Calculated properties

Crystal & Symmetry & Case & Method & Remark & Result \\
\hline
an extra Ag atom in amorphous sp²-bonded BN & - & charge -1, mean over cells' lowest sites & r²SCAN & this method missed its lab check; the glass is a bond-switching model; the guest binds to a flaw of the glass in some cells; charge or spin leaves the guest in some cells & distance from Ag to its nearest atom 2.22 Å \\
amorphous indium zinc oxide (1:3 In:Zn) with one O replaced by Cl & - & O site, host d(O–Zn) = 1.97, 1.99, 2.06 Å and d(O–In) = 2.22 Å, EF = E_CBM, μ = ½E(Cl2) and ½E(O2) & DD-PBE0 & a learned potential made the glass; not checked against measurements; one site in one model & formation energy (charge +1) 1.40 eV \\
antiparallel bilayer of MgCl2 on PtSe2 with its upper layer shifted 7/12 of the cell's long diagonal from AbC CbA stacking & - & AbC AcB at 1/3, sites lettered bottom first, anions capitalized, common strained lattice & r²SCAN+rVV10 & not checked against measurements & energy relative to AbC AcB stacking 4.41 meV per unit cell; interlayer spacing between the facing atomic planes 3.267 Å; electrostatic potential step (vacuum above minus below) 146.3 mV \\
association of [AsO2(C2H3O2)(OH)]⁻ with C2H4O2 in aqueous solution, yielding [AsO(C2H3O2)2(OH)2]⁻ & - & ligand, in any protonation state: acetate & ωB97M-V/SMD//B3LYP-D4 with no outer waters & not checked against measurements, and ωB97M-V/SMD's mean absolute error on binding constants is 9.3 log units & log10 of the equilibrium constant at 25 °C -4.0; standard Gibbs energy of reaction at 25 °C 22.9 kJ/mol \\
aqueous reaction H2O + H16GeSi9 (SMILES [SiH2]1[SiH]2[SiH2][SiH]3[SiH2][SiH]1[SiH2][SiH]([SiH2]2)[GeH2]3) → H18GeOSi9 (SMILES [OH][GeH2][SiH]1[SiH2][SiH]2[SiH2][SiH2][SiH2][SiH]([SiH2]2)[SiH2]1) & - & undissociated solutes at 1 mol L⁻¹ in pure water, no explicit solvent molecules & ωB97M-V/SMD//B3LYP-D4 & checked against only a few measurements & Gibbs energy of reaction at 25 °C 42.4 kJ/mol; electronic energy of reaction 18.7 kJ/mol \\
HfZrO4 & Pc & C on O's site next to Ga on Hf's site, polar orthorhombic phase, Hf and Zr in alternate (001) planes, charge +1, on the O site with 2 Hf at 2.12 to 2.24 Å and 2 Zr at 2.15 to 2.26 Å & r²SCAN & - & Bader charge of Zr (one atom 3.6 Å from the defect's centre) 2.69 e; Bader charge of O (one atom 5.0 Å from the defect's centre) -1.32 e; Bader charge of Zr (one atom 5.5 Å from the defect's centre) 2.69 e \\
GaAlAs2 (space group P-4m2) with 12.5% of the Al atoms replaced by Zn (1.4×10²¹ cm⁻³) & - & ordered alloy supercell, periodic charge-neutral doping, pristine r2SCAN lattice constants, SOC not included & LAK on r²SCAN geometries & the same calculation in HSE06 missed its lab check & rise of the absorption edge (undoped host with as many holes in rigid bands) 0.330 eV; optical effective mass (undoped host with as many holes in rigid bands) 0.526 m_e; unscreened plasma energy (undoped host with as many holes in rigid bands) 1.89 eV \\
(01-12) surface of GaF3 with one extra GaF3 unit & - & reaction Ga* + 3 F* + 2 HBr(g) → GaFBr2(g) + 2 HF(g) at the added Ga atom (originally bonded to 6 F), in-plane supercell area: 2.01 nm2 & RPBE//r²SCAN+rVV10 & r2SCAN+rVV10 missed its lab check on which materials etch & overall reaction energy per atom removed -0.11 eV \\
Al3Sc & Pm-3m, No. 221 & Os diffusing by the vacancy mechanism, Al-site species + V_Al pair, chemical-potential range cut off by elemental precipitation or spontaneous vacancies, stability against other compounds not imposed & PBEsol on r²SCAN geometries & the same calculation in r2SCAN missed its lab check; diffusion in real samples may be far faster & activation energy of diffusion with equilibrium vacancies (Al-rich) 3.87 eV; activation energy of diffusion with equilibrium vacancies (Sc-rich) 3.24 eV \\
Si3H8* dissociation into SiH3SiH2SiH2* and H* on Si-terminated TaSi2(10-12) with 7.9 preadsorbed Br atoms per nm² & - & periodic surface cell of 1.53 square nanometres & rev-vdW-DF2 & not checked against measurements; the surface itself rearranges; an adsorbed state may be short-lived; it may split as it lands; the layer rearranges into a higher form than its reference, and a lower one may exist; the layer has a lower arrangement that the search missed; may include a further rebuilding of the surface & reaction energy (each species adsorbed separately) 0.01 eV \\
a 2-atom Mg cluster on bare GaAs(110) & - & lowest form found, unreacted with the surface & HSE06+D3(BJ)//r²SCAN+rVV10 & the same calculation in r2SCAN+rVV10 missed its lab check & binding energy per atom against isolated adatoms (positive if bound) -0.14 eV; energy to detach one atom as an isolated adatom -0.28 eV; binding energy per atom against free atoms (positive if bound) 1.46 eV \\
gas-phase dissociative electron attachment e⁻ + SiCl3(NEtMe) → SiCl3⁻ + NEtMe & - & - & CCSD(T)//ωB97X-D3(BJ) & not checked against measurements & thermochemical threshold energy at 0 K 1.33 eV \\
4H-SiC & P6_3mc, No. 186 & S substituting for Si (S_Si), 4H, k site of the Si sublattice, charge state -1 with S = 1/2, near-Cs symmetry & DD-PBE0 on HSE06 geometries & - & net spin on all the C atoms 0.65 electrons; net spin on all the S atoms 0.14 electrons; net spin on all the Si atoms 0.21 electrons \\
amorphous InGaZnO4 of low density (5.24 g/cm³) & - & O atom (bonded to 2 Ga and 1 Zn; 2.87 Å from the defect) at an O vacancy with one H 2.5 Å away (charge -1; as H on metal; the missing O was bonded to 2 In and 2 Zn; the metals nearest to the vacant site are In at 1.7 Å, Zn at 1.8 Å, In at 2.1 Å, Zn at 2.3 Å and Ga at 3.4 Å) & HSE06 on r²SCAN geometries & such values missed their lab check; a learned potential made the glass; it may ionize in a larger cell; metals trap two of the electrons, and in HSE06 such forms are almost never as stable as charge +1 & quadrupole coupling C_Q of ¹⁷O 5.10 MHz \\
surface-hydroxylated m-HfO2(-111) (2.3 OH_t and 2.3 OH_br per nm²) & - & Zn atom (in HOZn; bonded to O, and to 2 O of the surface) of the adsorbed product of the step O-ZnEt* + H2O → O-Zn(OH)* + C2H6 (earlier: ZnEt2 binds at O-H and loses Et as C2H6), θ = 0.76 nm⁻² & r²SCAN ΔSCF on r²SCAN+rVV10 geometries & its lab check passed, but had no case like this; its calibration, in a metal, may not carry over; the product may have lower forms & core-level Zn 2p3/2 binding energy (from the vacuum level of the adsorbate-free surface, calibrated to one measured line) 1027.51 eV \\
alpha-quartz GeO2 & P3121 & vacancy of Ge next to interstitial H, charge 0, spin 1/2, about C1 symmetry, nucleus: O with 1 O at 1.45 Å and 1 Ge at 1.81 Å, part of the defect, 2.93 Å from the atom with the most spin & HSE & - & isotropic ¹⁷O hyperfine coupling a -0.29 MHz; axial ¹⁷O hyperfine coupling b (A∥ = a + 2b) -0.55 MHz; quadrupole coupling eQVzz/h of ¹⁷O -18.2 MHz; field-gradient asymmetry η 0.60; net spin on the atom (in its Voronoi cell) 0.001 electrons \\
amorphous In-Ga-Zn-O (In:Ga:Zn = 3:1:1) & - & O atom (neighbours Ga at 1.84 Å (which has 4 O), Ga at 1.86 Å (4 O), In at 2.13 Å (5 O); 2.41 Å from the defect) at an O vacancy (charge +2; the missing O was bonded to 2 In and 1 Ga; nearest metals Ga at 2.1 Å, In at 2.2 Å, In at 2.3 Å, In at 3.1 Å and Zn at 3.4 Å), 1 eV smearing, energy calibration from the experimental ZnO peak position & r²SCAN with a full core hole & such values missed their lab check; a learned potential made the glass & onset of the O K-edge absorption (where the cross-section reaches 0.25 Mb) 532.53 eV; centroid of the O K-edge absorption (over 528 to 548 eV) 538.53 eV; peak energy of the O K-edge absorption (1st of 2 peaks) 535.2 eV; peak energy of the O K-edge absorption (2nd of 2 peaks) 539.0 eV \\
Zn2SnO4 (P4122) doped with 3.1×10^21 cm^-3 Ce on Sn sites (25% substitution) & - & neutral dopants in a periodic supercell, undoped r2SCAN lattice parameters, without SOC & LAK on r²SCAN geometries & not checked against measurements; other states lie between the host-like edges & calculated gap between the doped cell's filled and empty bands (at the sampled k-points) 2.271 eV \\
gas-phase abstraction Si(CH3)3(N(CH3)2) + CF3 → Si(CH2)(CH3)2(N(CH3)2) + CHF3 & - & - & transition-state theory with Eckart tunneling on r²SCAN-D4//ωB97X-D3(BJ) & - & log10 of the rate constant in cm³ molecule⁻¹ s⁻¹ (100 °C, high-pressure limit) -15.9; log10 of the rate constant in cm³ molecule⁻¹ s⁻¹ (200 °C, high-pressure limit) -15.6; log10 of the rate constant in cm³ molecule⁻¹ s⁻¹ (300 °C, high-pressure limit) -15.4; log10 of the rate constant in cm³ molecule⁻¹ s⁻¹ (400 °C, high-pressure limit) -15.2 \\
bare Mo(110) & - & band of the antisymmetric Mo-N stretch of NH2 bonded to two Mo (one mode per cell) at the reacting site before the step NH2* → NH* + H* (earlier: NH2 is adsorbed alone), 1.1 nm² cell & r²SCAN+rVV10 & not checked against measurements & infrared intensity (per cell, field normal to the surface) 0.0 km/mol \\
amorphous phase of La2Si2O7 & - & reaction Si-O + HBr → Si-Br + H-O of one molecule with one Si-O bond, initial state with the molecule next to one representative site: d(Si–O) = 1.66 Å, ∠Si–O–Si = 118°, attacked Si neighbors 4 O, leaving O neighbors 2 Si & r²SCAN+rVV10 & a learned potential made the glass; other bonds change too & distance from the attacked Si to the leaving O 1.65 Å; distance from the attacked Si to the molecule's Br 3.19 Å; distance from the molecule's Br to the transferred H 1.44 Å; distance from the leaving O to the transferred H 2.12 Å \\
pristine (10-10) face of GaN & - & ordered monolayer of the sulfonic acid C12H26O3S (R-SO3H → RSO3* + H*, R = dodecyl, H* on a surface anion), 4.06 × 10¹⁴ molecules/cm², 2 per cell & BEEF-vdW on rev-vdW-DF2 geometries & this kind of calculation missed its lab check; such changes were mostly too negative & change in work function on coating (the step in the vacuum level, with no band bending) 0.03 eV \\
TaAl3 & I4/mmm, No. 139 & D022 structure, shear on (001) along [010] at a constant hydrostatic tension of 2 GPa, all other stress components relaxed, stress and strain measured from the hydrostatic state & r²SCAN & - & volume change (at 1.4% shear strain) 0.0 %; volume change (at 3.5% shear strain) 0.1 %; volume change (at 7% shear strain) 0.5 %; volume change (at 10.5% shear strain) 1.1 %; volume change (at 14% shear strain) 1.8 %; volume change (at 17.5% shear strain) 2.8 % \\
a Si dangling bond (backed by three O) near the interface of SiO2 on Si(001) (model 4) & - & 3.8 Å into the amorphous SiO2 from interface 1, total charge +1, reaction: Si-H + H on an anion → bare Si + H2 & r²SCAN + harmonic transition-state theory & one path at one site in one model; the bonds that change differ from those named; only H's modes are counted; no tunnelling; the same calculation in HSE06 missed its lab check & kinetic isotope effect on the reverse rate, hydrogen over deuterium (at 125 °C) 1.5; kinetic isotope effect on the reverse rate, hydrogen over deuterium (at 400 °C) 1.7 \\
the gas-phase protolysis Rh(CH2CHCHCH2)Cp + CH3CH2OH → Rh(CH2CHCHCH2)(CH3CH2O) + CpH & - & - & PW6B95-D3(BJ)//ωB97X-D3(BJ) & the same calculation in ωB97M-V missed its lab check on transition metals' reaction enthalpies & reaction enthalpy at 298 K 175.6 kJ/mol \\
thermal ALD of Ir on Ir(100) from Ir(acetylacetonate)(CO)2, followed by NH3 & - & doses: 10 Pa for 2 s then 100 Pa for 10 s, with 5 s purges, acac: acetylacetonate & a mean-field microkinetic model on r²SCAN+rVV10//rev-vdW-DF2 (worse than guessing on published processes) & this model missed its lab check; the model has no sink for the precursor's carbon, so any that stays limits growth; saturation is unsure, as dense layers rebuild the surface; no growth of Ir, with solid C favoured; that may be false, as this functional puts deposition too far uphill & net Ir growth per cycle (100 °C) 0.00 atoms/nm²; net Ir growth per cycle (200 °C) 0.029 atoms/nm²; net Ir growth per cycle (300 °C) 0.013 atoms/nm² \\
HfSiO4 & I41/amd & Si on Hf's site next to a vacancy of O, charge +1, spin 1/2, about Cs symmetry, nucleus: O with 1 Si at 1.63 Å and 2 Hf at 2.20 to 2.23 Å, 1.63 Å from the atom with the most spin & HSE & this charge is never the stable one & principal ¹⁷O hyperfine value (smallest in size) -52.0 MHz; principal ¹⁷O hyperfine value (middle in size) -53.6 MHz; principal ¹⁷O hyperfine value (largest in size) -96.7 MHz; core-polarization part of the isotropic ¹⁷O hyperfine coupling 10.4 MHz \\
diffusion of the N vacancy along the Σ5 (001) twist grain boundary in rock-salt TiN & - & - & RPBE & not checked against measurements & segregation energy from the same defect in bulk TiN (negative if bound) -0.94 eV \\
c-BN & - & C-Si pair (C_N–Si_B), lowest-energy configuration for each charge state & DD-r²SCAN & not checked against measurements & lowest principal value of the elastic dipole (positive if it expands the crystal) (charge +1, Fermi level at the valence band top) 16.1 eV; middle principal value of the elastic dipole (positive if it expands the crystal) (charge +1, Fermi level at the valence band top) 23.9 eV; highest principal value of the elastic dipole (positive if it expands the crystal) (charge +1, Fermi level at the valence band top) 23.9 eV \\
NO adsorbed on fluorinated bixbyite In2O3(111), with 3.4 bridging F per nm² & - & coverage 0.56 per nm², intact & RPBE-D3//r²SCAN+rVV10 & not checked against measurements; a self-trapped state could be lower; the gap nearly closes, so it's sensitive to the cell and method; a bond of the surface opens & adsorption energy (negative if bound) -0.20 eV \\
free-standing (100) slab of polar orthorhombic (Pca21) HfO2 with 6 cation layers & - & polar c axis, 1×2 surface cell (51 Å²), unpassivated, 2 Dy_Hf + 1 V_O per cell, Dy in the surface cation layer & r²SCAN+rVV10 & not checked against measurements; the doped film is only metastable; the k-mesh can miss a band edge; 4f levels left out & ionisation energy (face near the dopants) 6.62 eV; ionisation energy (far face) 7.67 eV; electron affinity (face near the dopants) 2.87 eV; electron affinity (far face) 3.93 eV; calculated band gap (counting any surface states) 3.7 eV \\
initially bare NiSi(010), in the setting Pnma, whose b is the shortest axis, after adsorbing 14.2 Br per nm² & - & 1.13 nm² cell & r²SCAN+rVV10 & a rebuilt layer, which a real surface needn't reach; from a provisional projection; the starting surface has a lower form & mean ICOHP of the intact back bonds to Ni, Si after the modification (surface Si bonded to 1 Br of the added atoms) -2.08 eV \\